Simulation summary

compound; case; method; remark; result
clean In2O3(111) (bixbyite, space group Ia-3); F atom (bonded to 3 In of the surface) of reacted MoF6 (split into F5MoO (with O from the slab, on In) and F (on In)), coverage 0.56 per nm²; HSE06 ΔSCF on r2SCAN+rVV10 geometries; "not checked against measurements; other products may be lower"; F 1s XPS chemical shift referenced to the F atom bonded to Mo in the free MoF6 molecule -3.68 eV
reaction H2* → 2 H* on Al/Ir-terminated IrAl(110) precovered with 3.9 Al per nm²; 1.02 nm² cell; optB88-vdW//rev-vdW-DF2; the same calculation in rev-vdW-DF2 missed its lab check on clean surfaces' barriers; "forward activation barrier from the adsorbed reactant 1.20 eV; reverse barrier referenced to the products adsorbed separately 2.40 eV; energy of the activated complex relative to the reactant in the gas phase 1.12 eV"
reaction cyclo[CH(Si)CHCHCHCH]* → (Cp)* + Si* on Si-terminated HfSi(210) (axes b < c < a); -; rev-vdW-DF2; the barrier may be too low, as DFT didn't follow the whole path; "Si-C bond length in the transition state (breaking bond) 2.39 Å; absolute value of the transition-state imaginary frequency, frozen slab 41 1/cm; q_ads(TS), net Bader charge -0.57 e; zero-point energy correction to the forward activation energy -0.02 eV"
SiO2 glass with six Si atoms per OH group (represented by Si36O75H6); one Cl2 molecule, at one cell's bottleneck, centred 0.73 Å from the nearest atom of the undisturbed glass, closest contact Cl to H 2.31 Å; PBE0-D3(BJ) on r2SCAN+rVV10 geometries; "not checked against measurements; the glass is a bond-switching model"; "activation energy for permeation, from the gas phase to the top of the easiest path through the glass 0.96 eV; migration energy Em (deepest site to the peak of the lowest-barrier path across the glass) 1.27 eV"
amorphous phase of In-Ga-Zn-O with 1:4:1 cation stoichiometry; "Ga atom (bonded to 4 O; 3.84 Å from the defect) at interstitial H (charge +1; as a hydroxyl; nearest metals Zn at 2.4 Å, In at 2.7 Å, In at 2.8 Å, Zn at 2.9 Å and Ga at 3.2 Å)"; r²SCAN; "such values missed their lab check; a learned potential made the glass"; "C_Q (e²qQ/h) of ⁷¹Ga 13.0 MHz; EFG asymmetry parameter η 0.60"
hydroxyl-terminated hexagonal La2O3(0001) with a surface OH density of 10.0 nm⁻²; "N atom (in C6H19N3OTa; bonded to 2 C and Ta; accepting an H bond from O; one of 2 alike) of the adsorbed product of the step O-Ta(NMe2)4* + H2O → O-Ta(NMe2)3(OH)* + HNMe2 (earlier: Ta(NMe2)5 binds at O-H and loses NMe2 as HNMe2), coverage 0.83 per nm²"; r2SCAN+rVV10; "one of several forms of this termination; the surface is metastable, as it has a lower form; the product may have lower forms"; "interatomic distance between bonded N and C atoms 1.45 Å; interatomic distance between bonded N and Ta atoms 2.06 Å; d(H···A) of the H-bond accepted from O 1.93 Å; perpendicular height above the outermost heavy atom of the adsorbate-free substrate 2.3 Å"
thermal ALD of Rh on the Rh(111) surface from alternating pulses of [RhCl(CO)2]2 and H2O; doses: 10 Pa for 2 s then 100 Pa for 10 s, with 5 s purges; a mean-field microkinetic model on optB88-vdW//rev-vdW-DF2 (worse than guessing on published processes); "this model missed its lab check; the model has no sink for the precursor's carbon, so any that stays limits growth; no growth of Rh; that may be false, as this functional puts deposition too far uphill"; net number of Rh atoms deposited per unit area per cycle at 200 °C 0.0099 atoms/nm²
reactant complex of the gas-phase abstraction Ti(N(CH3)2)2Cl2 + OH → Ti(CH3NCH2)(N(CH3)2)Cl2 + H2O; doublet; ωB97X-D3(BJ); -; "distance between the C and H atoms whose bond is broken in the reaction 1.10 Å; Mayer bond order of the C–H bond broken in the reaction 0.94; O-H bond distance (bond that forms during the reaction) 2.34 Å; MBO(O–H) for the bond formed during the reaction 0.00"
wurtzite ZnO, clean (10-10) surface; ordered monolayer of the carboxylic acid C12H22O2 (R-COOH → RCOO* + H*, R = undec-10-enyl, H* on a surface anion); optB88-vdW on rev-vdW-DF2 geometries; "not checked against measurements; a small difference, which magnifies errors"; "ΔE_rxn per additional molecule for a coverage change from 2.98 to 3.98 nm⁻² (exothermic if negative) -2.6 eV; ΔE_rxn per additional molecule for a coverage change from 3.98 to 4.47 nm⁻² (exothermic if negative) -2.5 eV"
clean cubic TaN(100) in a distorted geometry; "surface Ta atom (bonded to 5 N, and to N of the adsorbate; 0.5 Å below the adsorbate-free surface's top heavy atom) beside intact adsorbed N2, coverage 0.65 per nm²"; r2SCAN ΔSCF on r2SCAN+rVV10 geometries; "its lab check passed, but had no case like this; the thin slab distorts; the surface is metastable, as it has a lower form; the slab is probably too thin, so it may be 0.4 eV off; its calibration, in a metal, may not carry over"; Ta 4f7/2 binding energy (referenced to the Fermi level, calibrated to one measured line) 23.81 eV
sapphire (aluminum oxide); C_i, in its lowest form at each charge; HSE; "a doubtful state; the supercell may bias an open shell's anisotropy; not checked against measurements"; "strain derivative of the defect formation energy, dE_f/dε, for biaxial tension in the (001) plane, q = -1, EF at the VBM -489 meV/%; minimum ∂E_form/∂ε over orientations, uniaxial tension along [100] with lateral relaxation, charge state -1, Fermi level at Ev -216 meV/%; formation energy change per unit tensile strain under [100] uniaxial stress, highest value over orientations, q = -1, EF at the valence band maximum -116 meV/%"
hydroxylated rutile SnO2(110), 4.7 OH_t and 4.7 OH_b per nm²; "C atom (in C2H6In; bonded to 3 H and In; one of 2 alike) of the adsorbed product of the step O-H* + InMe3 → O-InMe2* + CH4, coverage 0.78 per nm²"; r2SCAN on r2SCAN+rVV10 geometries; the product may have lower forms; "ground-state Bader charge of C -0.43 e; QTAIM charge of C in the presence of the core hole, including the hole's charge -1.23 e; Bader electrons gained by the adsorbate upon core-hole creation (overestimates the charge transfer) 0.14; spread of the C 1s initial-state shifts across like atoms (highest minus lowest) 0.11 eV"